DFT results

1. triclinic Ca₂CrF₁₀V in P-1, triclinic, at 6 GPa: HSE03 net magnetization 0.36 μB per atom
2. tetragonal ordered W₀.₅Mo₀.₅O₃ in P4/mmm, tetragonal, at 7.5 GPa: PET-OMAD-S (machine-learned potential) cell volume per atom 13.3 A^3/atom
3. orthorhombic AlBaCd₂ in Cmcm, orthorhombic, on the lattice of BaZn2Al: GGA-PBEsol calculated electronic band gap 0.00 eV
4. RuPt2AgAl4 in R-3m: GGA-PBEsol electronic density of states near the Fermi level (within about 0.2 eV) 0.174 states/eV per atom
5. tetragonal Hg₂InLiS₂Se₂ in P-4, tetragonal: PBEsol+D3 calculated electronic band gap 0.62 eV
6. tetragonal Ba₂FNiO₃ in P4/nmm, tetragonal: GGA-PBEsol polycrystalline transverse sound velocity 2.598 km s⁻¹, θD^el 351.9 K
7. Ag2B2S3Se in P1, P1 order with 42% unlike pairs: GGA-PBEsol cell volume per atom 16.3 A^3/atom
8. monoclinic CsSe₂Ti in C2/c, monoclinic, -3% biaxial strain in the (100) plane, other dimensions held: MGGAC maximum atom-resolved spin moment 0.906 μB
9. beta-germanium nitride, +3.6% shear strain between [1-100] and [11-20]: HSE (remark: doubtful: two programs disagree under PBEsol) mh* (harmonic average over directions) 7.653 m_0
10. rhombohedral ordered Mg₀.₈Zn₀.₂S in R-3m, rhombohedral, on the lattice of Mg4ZnSe5: r²SCAN calculated direct band gap 2.442 eV
11. Mg2Pd6B in Fm-3m, +3% uniaxial strain along [110]: r²SCAN electronic density of states near the Fermi level (within about 0.2 eV) 0.287 states/eV per atom, ΔE vs. the undeformed cell 5.678 meV atom⁻¹, uniaxial normal stress (compression negative) 3.981 GPa
12. trigonal Mo₃S₇SeV in P3m1, trigonal: rVV10 formation energy per atom -0.92 eV/atom